Simulation summary

Crystal & Symmetry & Functional & Formation energy [eV per atom] \\
\hline
cubic perovskite CaNbO3 & Pm-3m & r2SCAN+rVV10 & -3.03 \\